Calculated properties

DFT (PBEsol) run on Pd2AgZn (Fm-3m, no. 225), 12 GPa finished: density of states within about 0.2 eV of the Fermi level = 0.174 states/eV per atom, mean Fermi velocity = 10.08 10⁵ m/s
rMS-RPBEl run on Hf2MnRu (Fm-3m, no. 225) finished: formation energy = -0.47 eV/atom
r2SCAN+rVV10 run on CuSn3O4 (Amm2) finished: volume = 16.9 Å³/atom
DFT (PBEsol) run on TaTiCrRu (P4mm, no. 99) finished: density of states within about 0.2 eV of the Fermi level = 0.749 states/eV per atom, mean Fermi velocity = 3.681 10⁵ m/s, spin polarisation near the Fermi level = 3.87 %, shear modulus (Hill average) = 94.54 GPa, Young's modulus (Hill average) = 249.3 GPa, elastic constant C11 = 394.8 GPa